First-principles data

Within DFT-HSE06, FrCuS (Cmcm) is found to have a computed band gap E_g of 2.60 eV.